Calculations on a neutral C interstitial in Rh4Ni (space group I4/mmm) (25-atom cell, Rh-rich) with r2SCAN+rVV10 yield a defect formation enthalpy ΔH_f of 0.7 eV.

With r2SCAN+D3(BJ), we obtain for a sheet of Co2AsTe2 (space group P63/mmc) (1 layer) a cleavage energy E_cl of 0.5 J/m2.

Calculations on monoclinic PdSnS4 (space group P2/m, No. 10) with MS-B86bl yield a calculated smallest valence-to-conduction band gap at the same k-point of 1.194 eV.

Calculations on tetragonal CoNi3Cu4 (space group P-4m2, No. 115) with LDA yield a mean density of states in a window of roughly ±0.4 eV centred on E_F of 1.115 states/eV per atom, an electron spin polarization in an energy window around E_F of -52.69 % and a maximum spin magnetic moment on a single atom of 1.542 μB.

Calculations on a neutral missing Zn atom (VZn) (site 1 of 7) in monoclinic HgZn7S7Te (space group Pm, No. 6) (32-atom cell) with r²SCAN (remark: doubtful: the moment doesn't fit the electron count, so bands are partly filled on this k-mesh) yield a total spin magnetic moment of the cell of 1.099 μB and a maximum spin magnetic moment on a single atom of 0.197 μB.

With HSE06, we obtain for a neutral Ge vacancy (site 1 of 3) in Sr2Ir3AgGe4 (space group C222) (30-atom cell, from the pure elements) (remark: doubtful: it includes the strain energy of another functional's geometry) a defect formation enthalpy ΔH_f of 2.2 eV.

Calculations on the (001) surface of HfZr2 (space group Cmcm) (7.6 Å film) with r²SCAN yield an E_vac − E_F of 4.3 eV.

With PBEsol, we obtain for Cl substituting for S in TiCu3S4 (space group P-43m) (1 in 16) a ΔE_sub of -0.8 eV.

Calculations on a neutral Sc antisite on the Sb site (ScSb) (site 2 of 5) in triclinic ScSb5Se3Te6 (space group P1, No. 1) (30-atom cell) with HISS+SOC yield a calculated largest spacing between adjacent energy levels near the Fermi level of 0.959 eV and a calculated E_gap (HOMO-LUMO) of 0.959 eV.

Calculations on Ba at the La position (BaLa) in orthorhombic LaPd4Al (space group Cmmm, No. 65) (1 in 6) with r²SCAN yield a ΔE_sub of 1.2 eV.

With r²SCAN, we obtain for orthorhombic K2Hf2BrCl5 (space group Amm2, No. 38) a ΔH_f of -1.7 eV/atom.

Calculations on the (110) facet of cubic TiVRhGa (space group F-43m, No. 216) (10.8 Å film) with LDA (remark: doubtful: it includes the strain energy of another functional's geometry) yield an E_surf of 2.3 J/m2.